Calculated properties

Crystal & System & Functional & Remark & Hf 4f7/2 binding energy shift relative to the substrate peak [eV] \\
\hline
monoclinic HfO$_{2}$(001) hydroxylated to 7.6 bridged OH groups/nm² & surface Hf atom (bonded to 6 O, and to S of the adsorbate; 1.1 Å below the adsorbate-free surface's top heavy atom) beside intact adsorbed H2S, at a coverage of 0.95/nm² & HSE06 ΔSCF on r2SCAN+rVV10 geometries & its lab check passed, but had no case like this; less sure for a transition metal in a compound & -0.01 \\